cubic Y2O3 [Ia-3], Mn on Y's site, on the Y site with 6 O neighbours at a mean 2.28 Å, net spin 3 μB at charge +1 and 4 μB at charge 0 by HISS (remark: such barriers missed their lab check, and real ones can be far lower) => Marcus barrier for electron capture in charge state +1 1.04 eV
4H-SiC, S–C defect pair (S_C–Cᵢ), at the k site of the C sublattice, magnetization 1 μB (charge state +3) and 0 μB (charge state +2), metastable geometry in charge state +2 by HISS (remark: the pair isn't bound at some charges; such barriers missed their lab check, and real ones can be far lower) => Marcus barrier height for hole trapping at the defect with charge +2 0.02 eV
quartz (SiO₂) [#154], F–Hf defect pair (F_O–Hf_Si), μ_tot(q = +1) = 0 μB, μ_tot(q = 0) = 1 μB, q = +1 in a metastable atomic configuration by DFT-r2SCAN (remark: it has rearranged away from the named sites; one charge is never the lowest (negative U); the carrier changes its orbital on the way; one vibration describes it poorly; from an extrapolated curve; such barriers missed their lab check, and real ones can be far lower) => Marcus barrier for electron capture in charge state +1 0.16 eV, Marcus barrier height for hole trapping at the defect with charge 0 0.07 eV
sinoite (Si₂N₂O), Mn replacing Si (Mn_Si), spin magnetic moments of 3 and 4 μB in charge states 0 and -1, respectively by DFT-r2SCAN (remark: such barriers missed their lab check, and real ones can be far lower) => Marcus barrier for electron capture in charge state 0 2.14 eV, Marcus barrier height for hole trapping at the defect with charge -1 0.32 eV
anatase TiO₂ [#141], Mg replacing Ti (Mg_Ti), spin magnetic moments of 1 and 0 μB in charge states -1 and -2, respectively by DFT-r2SCAN (remark: one charge is never the lowest (negative U); from an extrapolated curve; such barriers missed their lab check, and real ones can be far lower) => Marcus barrier for electron capture in charge state -1 0.37 eV
Si, In–Te defect pair (In_Si–Te_Si), spin magnetic moments of 0 and 1 μB in charge states +1 and 0, respectively by HISS (remark: depends on the cell's size; such barriers missed their lab check, and real ones can be far lower) => Marcus barrier for electron capture in charge state +1 0.01 eV
aluminum nitride AlN, Ta replacing Al (Ta_Al), spin magnetic moments of 0 and 1 μB in charge states +2 and +1, respectively by DFT-HSE06 (remark: such barriers missed their lab check, and real ones can be far lower) => Marcus barrier for electron capture in charge state +2 0.60 eV, classical h⁺ capture barrier (CCD curve crossing, q_initial = +1) 2.12 eV, Marcus barrier height for hole trapping at the defect with charge +1 1.90 eV
alpha-Al₂O₃, Ga–vacancy defect pair (Ga_Al–V_O), spin magnetic moments of 0 and 1 μB in charge states 0 and -1, respectively by DFT-r2SCAN (remark: the carrier changes its orbital on the way; such barriers missed their lab check, and real ones can be far lower) => Marcus barrier for electron capture in charge state 0 0.08 eV
beta-Si₃N₄, B–O defect pair (B_Si–O_N), N site, CN = 3 (Si), d_avg = 1.73 Å, M = 0 μB (q = 0), 1 μB (q = -1) by DFT-r2SCAN (remark: one charge is never the lowest (negative U); from an extrapolated curve; such barriers missed their lab check, and real ones can be far lower) => Marcus barrier for electron capture in charge state 0 0.22 eV
bixbyite In₂O₃ [#206], Se replacing O (Se_O), spin magnetic moments of 1 and 0 μB in charge states +1 and 0, respectively by DFT-r2SCAN (remark: one charge is never the lowest (negative U); the host also self-traps holes; such barriers missed their lab check, and real ones can be far lower) => Marcus barrier height for hole trapping at the defect with charge 0 0.00 eV
MgO [Fm-3m], vacancy of Mg, net spin 2 μB at charge 0 and 1 μB at charge -1 by DD-r2SCAN (remark: such barriers missed their lab check, and real ones can be far lower) => Marcus barrier height for hole trapping at the defect with charge -1 0.02 eV
gallium nitride GaN, S–vacancy defect pair (S_N–V_N), spin magnetic moments of 0 and 1 μB in charge states +2 and +1, respectively by DD-r2SCAN (remark: the pair isn't bound at some charges; such barriers missed their lab check, and real ones can be far lower) => Marcus barrier for electron capture in charge state +2 0.04 eV, classical h⁺ capture barrier (CCD curve crossing, q_initial = +1) 1.24 eV, Marcus barrier height for hole trapping at the defect with charge +1 1.06 eV
gallium phosphide GaP, P monovacancy (V_P), spin magnetic moments of 0 and 1 μB in charge states +3 and +2, respectively by HISS (remark: one charge is never the lowest (negative U); other motions may carry the capture; such barriers missed their lab check, and real ones can be far lower) => Marcus barrier for electron capture in charge state +3 1.71 eV
zinc-blende ZnS [F-43m], vacancy of Zn, net spin 0 μB at charge 0 and 1 μB at charge -1 by DFT-HSE06 (remark: one charge is never the lowest (negative U); one vibration describes it poorly; from an extrapolated curve; such barriers missed their lab check, and real ones can be far lower) => Marcus barrier for electron capture in charge state 0 0.02 eV
alpha-BeO, Be monovacancy (V_Be), spin magnetic moments of 1 and 0 μB in charge states -1 and -2, respectively by DFT-r2SCAN (remark: the carrier changes its orbital on the way; such barriers missed their lab check, and real ones can be far lower) => Marcus barrier height for hole trapping at the defect with charge -2 0.52 eV
hexagonal La2O3 [P-3m1], C on La's site, net spin 1 μB at charge 0 and 0 μB at charge -1, in a metastable form at charge 0 by DFT-r2SCAN (remark: it has rearranged away from the named sites; one charge is never the lowest (negative U); one vibration describes it poorly; the host also self-traps holes; such barriers missed their lab check, and real ones can be far lower) => Marcus barrier height for hole trapping at the defect with charge -1 0.01 eV
monoclinic indium gallium zinc oxide InGaZnO₄ [#10], Ga–W defect pair (Ga_Zn–W_In), ordered cation arrangement, at the In site with 6 O nearest neighbours, mean distance 2.19 Å, net magnetization 1 μB in charge state +3 and 2 μB in charge state +2 by HISS (remark: the pair isn't bound at some charges; the carrier changes its orbital on the way; such barriers missed their lab check, and real ones can be far lower) => Marcus barrier for electron capture in charge state +3 0.01 eV, Marcus barrier height for hole trapping at the defect with charge +2 0.62 eV
rhombohedral LaAlO₃, Al monovacancy (V_Al), spin magnetic moments of 1 and 0 μB in charge states -2 and -3, respectively by HISS (remark: one charge is never the lowest (negative U); from an extrapolated curve; such barriers missed their lab check, and real ones can be far lower) => Marcus barrier for electron capture in charge state -2 1.95 eV, classical h⁺ capture barrier (CCD curve crossing, q_initial = -3) 0.00 eV, Marcus barrier height for hole trapping at the defect with charge -3 0.00 eV
Ge, N–O defect pair (N_Ge–Oᵢ), spin magnetic moments of 0 and 1 μB in charge states +1 and 0, respectively by HISS (remark: other motions may carry the capture; the carrier moves to other atoms on the way, and a lower barrier may exist; one vibration describes it poorly; such barriers missed their lab check, and real ones can be far lower) => Marcus barrier for electron capture in charge state +1 0.10 eV
monoclinic ZrO2 [P21/c], Cd on Zr's site, net spin 2 μB at charge +2 and 1 μB at charge +1 by HISS (remark: the same atoms are lower as another defect; the carrier changes its orbital on the way; the host also self-traps holes; such barriers missed their lab check, and real ones can be far lower) => Marcus barrier height for hole trapping at the defect with charge +1 0.04 eV
monoclinic HfO₂ [#14], C–Sn defect pair (C_O–Sn_Hf), O site, CN = 3 (Hf), d_avg = 2.08 Å, M = 1 μB (q = +1), 2 μB (q = 0) by DFT-r2SCAN (remark: one charge is never the lowest (negative U); the spin is unsure; one vibration describes it poorly; the host also self-traps holes; from an extrapolated curve; such barriers missed their lab check, and real ones can be far lower) => Marcus barrier height for hole trapping at the defect with charge 0 0.06 eV
rutile SnO₂ [#136], Cu replacing Sn (Cu_Sn), μ_tot(q = +1) = 4 μB, μ_tot(q = 0) = 3 μB, q = 0 in a metastable atomic configuration by HISS (remark: the spin is unsure; a real capture probably passes through an excited state; such barriers missed their lab check, and real ones can be far lower) => Marcus barrier for electron capture in charge state +1 0.68 eV, classical h⁺ capture barrier (CCD curve crossing, q_initial = 0) 0.00 eV, Marcus barrier height for hole trapping at the defect with charge 0 0.00 eV
rutile GeO₂ [#136], Cu replacing Ge (Cu_Ge), spin magnetic moments of 4 and 3 μB in charge states +1 and 0, respectively by DD-r2SCAN (remark: from an extrapolated curve; such barriers missed their lab check, and real ones can be far lower) => Marcus barrier for electron capture in charge state +1 1.90 eV, classical h⁺ capture barrier (CCD curve crossing, q_initial = 0) 0.05 eV, Marcus barrier height for hole trapping at the defect with charge 0 0.05 eV
cadmium telluride CdTe, Ru replacing Cd (Ru_Cd), spin magnetic moments of 0 and 1 μB in charge states +2 and +1, respectively by DFT-HSE06 (remark: such barriers missed their lab check, and real ones can be far lower) => Marcus barrier for electron capture in charge state +2 0.89 eV, classical h⁺ capture barrier (CCD curve crossing, q_initial = +1) 0.01 eV, Marcus barrier height for hole trapping at the defect with charge +1 0.01 eV